r²SCAN+rVV10 on rescaled rev-vdW-DF2 geometries predicts that Ge in place of one Si atom 3.1 Å below the Si-terminated PtSi(011) surface (axes b < a < c) (remark: the same calculation in rev-vdW-DF2 missed its lab check on pure metals) has an E_f(Ge_Si) with respect to solid Ge and Si of 0.57 eV and a solute segregation energy (zero at the corresponding site 5.1 Å deep, negative where this site is more stable) of 0.10 eV.